DFT results

We ran r2SCAN with independent particles and HSE06's gap, at 589 nm on KOCN (potassium isocyanate) (Ima2) (gap: HSE06, wavelength: 589, thickness: 500) and found that its refractive index at 589 nm, if that lies below the direct gap is 1.60 and its birefringence at 589 nm, if that lies below the direct gap is 0.209.
We ran Boltzmann equation in PET-MAD, on a structure that the potential relaxed and DFT didn't on Be2TiO4 (Fdd2) (temperature: 300) and found that its share of the lattice thermal conductivity that is tunnelling between modes at 300 K by the Boltzmann equation in a learned potential is 5 %, its share of the heat-carrying phonons' scattering that is by four-phonon collisions at 300 K by the Boltzmann equation in a learned potential is 2 % and its free path beyond which half of the heat is carried at 300 K by the Boltzmann equation in a learned potential is 32.6 nm.
We ran DFT (PBEsol) on CaPb₂F₆ (Immm) and found that its energy of formation is -2.86 eV/atom.
When CsRbBr₆ (I422) is calculated with r2SCAN with independent particles and HSE06's gap, where absorption reaches 1 per μm, the photon energy at which absorption reaches 1 per μm is 3.11 eV.
We ran r2SCAN meta-GGA on Cs2TlIrBr6 (Fm-3m) and found that its volume is 35.4 Å³/atom.
When NH₄Na₂I₃ (Imm2) is calculated with r2SCAN meta-GGA (remark: without LO-TO splitting), the top optical phonon is 3437 cm-1.
We ran r2SCAN meta-GGA on orthorhombic lutetium molybdate and found that its energy of formation is -2.70 eV/atom.
We ran r2SCAN meta-GGA on KNaBi₂S₄ (C2/m) and found that its net moment is 0.00 μB/atom.
We ran r2SCAN meta-GGA on Pb₂ThO₄ (I4/mmm) and found that its electronic permittivity is 5.51.
When Ti₂NbN₃ (Immm) is calculated with r2SCAN meta-GGA, the density is 6.44 g/cm³, the cohesive energy is 6.70 eV/atom and the states at Fermi level is 0.42 per eV per atom.
We ran DFT (PBEsol) on Li₃Sn₂ (I4/mmm) and found that its energy of formation is -0.34 eV/atom.
When Na₃LiTi₂O₆ (P1) is calculated with HSE06 hybrid DFT, the calculated band gap is 5.44 eV.